Task: estimate the r²SCAN+rVV10 result for a Se atom (bonded to 2 Si) of gaseous bis(trimethylsilyl)selenium (Se(SiMe3)2) (free gas-phase molecule).
Answer: Se–Si bond length 2.29 Å